Calculations on MgZn4Se3Te2 (Cm, no. 8) (-1% biaxial strain parallel to (001)) with HSE06 yield a calculated direct gap E_g,dir of 2.212 eV.
Calculations on 2H delafossite copper(I) aluminate (+2% biaxial strain in (11-20), no Poisson relaxation) with DD-RSH-CAM yield a calculated direct gap E_g,dir of 5.114 eV.